Simulation summary

BaHf<sub>2</sub>O<sub>6</sub>Sr in R3; HSE06 hybrid DFT; V/N 15.5 Å³ per atom